Calculated properties

CaMgBe4P4 in P-3m1
functional: r²SCANh
formation energy: -0.73 eV per atom

BiAlO3 in Cm
functional: an optimally tuned hybrid (PBE-based, with a spin-orbit correction)
calculated excess of the least direct gap over the band gap, by the optimally tuned hybrid: 0.44 eV

NbVS4 in Pbcm
functional: r²SCAN+rVV10
largest atomic moment: 1.15 μB
magnetisation: 0.00 T
lead of parallel spins over the best other order: -5.7 meV per magnetic atom

GeV2S5 in P-4m2
functional: r²SCAN+rVV10
calculated least direct gap: 0.15 eV

Er(OH)Se in P21/c
functional: r²SCAN+rVV10
remark: 4f levels left out
calculated least direct gap: 3.17 eV

TaVPt6 in P4/mmm
functional: r²SCAN
bulk modulus: 263 GPa

GdZrO4 in C2/m
functional: r²SCAN+rVV10
volume: 12.6 Å³ per atom

SbS2 in C2/m
functional: G0W0 with spin-orbit coupling
calculated band gap: 1.70 eV